{"formula": "Gd5O4(SeO3)2Cl3", "sg": "C2/m", "xc": "r2SCAN", "electron mass parallel to the b-axis [m₀]": 3.1, "electron mass in a direction 19° away from the perpendicular to the b–c plane [m₀]": 32}
{"formula": "tetragonal MgBaGe", "sg": "P4/nmm", "xc": "r2SCAN", "formation enthalpy [eV/atom]": -0.64}
{"formula": "trigonal FeRaIO6", "sg": "P312", "xc": "r2SCAN", "volume per atom [Å³ per atom]": 15.8}
{"formula": "rhombohedral RuRaF6", "sg": "R-3m", "case": "recoil-free γ-ray resonance absorption by ruthenium-99", "xc": "r2SCAN", "isomeric shift of ruthenium referred to Ru metal [mm/s]": -0.32, "Mössbauer quadrupole coupling of ruthenium [mm/s]": -2.07, "electric field gradient Vzz at Ru [×10²¹ V/m²]": -26.8, "ηQ(Ru)": 0.07}
{"formula": "hexagonal lithium monoboride", "sg": "P63/mmc", "xc": "r2SCAN", "imaginary part of the interband dielectric function at 3 eV": 1.3, "imaginary part of the interband dielectric function at 5 eV": 1.7}
{"formula": "tetragonal Ga4Sc2Y", "sg": "I4/mmm", "xc": "r2SCAN", "N(EF) [per eV per atom]": 0.65}
{"formula": "tetragonal Tl2SeBr4Cl2", "sg": "I4/mmm", "xc": "HSE06", "calculated minimum vertical gap between the valence and conduction bands [eV]": 2.70, "calculated band gap including spin-orbit coupling [eV]": 2.36, "calculated direct band gap with SOC [eV]": 2.63}
{"formula": "trigonal zinc perrhenate", "sg": "P-3m1", "xc": "r2SCAN+rVV10", "formation energy relative to the convex hull [meV/atom]": 0.0, "energy of cohesion [eV/atom]": 5.42, "D_calc [g/cm³]": 5.54, "ΔEf with SOC [eV/atom]": -1.727, "observed": "ZnRe2O8 (phase not stated): density = 5.46 g/cm³"}
{"formula": "In2S3", "sg": "C2/m", "xc": "r2SCAN", "mean In Bader volume [Å^3]": 15.2, "mean S Bader volume [Å^3]": 28.4}
{"formula": "Cr2GeTe6", "sg": "P-31m", "xc": "r2SCAN+rVV10", "net spin moment [μ_B/atom]": 0.00}
{"formula": "CsCaTiF6", "sg": "C2/m", "xc": "r2SCAN+U", "absolute difference between majority- and minority-spin VBM energies [eV]": 4.24, "E_CBM(opposite spin) − E_CBM [eV]": 0.60}
{"formula": "GdCu2InO4", "sg": "P-3m1", "xc": "r2SCAN", "Curie–Weiss θ [K]": -34}